DFT results

With hybrid DFT (HSE06), we obtain for rhombohedral K3LiS2 in R32 a computed least direct gap of 3.55 eV.